DFT results

- TiWGe2Sb2 (space group P4mm, no. 99): r²SCAN ρ 9.36 g/cc, atomization energy per atom 4.37 eV/atom, N(EF) 0.255 per eV per atom
- GaTeI (space group Pbca, no. 61): r²SCAN ρ 4.81 g/cc, formation energy with respect to competing phases -33 meV per atom, atomization energy per atom 2.64 eV/atom; vs measured: GaTeI (phase not stated): density 4.75 g/cm³
- Li2B6O9F2 (space group Cc, no. 9): r²SCAN depth of the in-gap state of the self-trapped hole 3.22 eV, self-trapping energy of the hole polaron 1.26 eV
- Cu2ZnGeO4 (space group C2/m, no. 12): r²SCAN volume 11.1 Å³/atom
- TcCoB (space group Pnma, no. 62): r²SCAN (remark: the magnetic order is undecided) max. atomic moment 0.37 μB, spontaneous magnetization 0.29 T, magnitude of the spin polarization at the Fermi level 5 %, energy of the lowest non-ferromagnetic order relative to the ferromagnetic state 0.0 meV per magnetic atom
- Sn4SF6 (space group R3): optB86b-vdW theoretical band gap 2.50 eV
- BaLa2Ni6B6C3 (space group I4/mmm): r²SCAN incompressibility 160 GPa
- Rb3NaRuBr6 (space group R-3c): r²SCAN+rVV10 net magnetization 0.00 Bohr magnetons per atom
- BaPb2F6 (space group I4/mmm, no. 139): HSE06 theoretical direct band gap 6.08 eV, ρ 6.70 g/cc, formation energy with respect to competing phases 5 meV per atom
- BiGaO4 (space group Cmmm, no. 65): r²SCAN ρ 8.07 g/cc, formation energy with respect to competing phases 80 meV per atom, atomization energy per atom 4.10 eV/atom
- ZnVF7 (space group Imma, no. 74): r²SCAN+rVV10 formation enthalpy -2.82 eV/atom
- Mg20Zr9WO40 (space group C2/m, no. 12): r²SCAN (remark: the magnetic order is undecided) net magnetization 0.03 Bohr magnetons per atom
- Cu2Ni2Mo3O12 (space group C2/c): r²SCAN+U formation enthalpy -1.55 eV/atom
- BaY4AcO8 (space group Pmn21, no. 31): r²SCAN elastic shear modulus 66 GPa, modulus of elasticity 169 GPa
- BaInO3 (space group Pm-3m): r²SCAN formation enthalpy -1.99 eV/atom
- HfTi4N5 (space group I4/m): r²SCAN formation enthalpy -1.93 eV/atom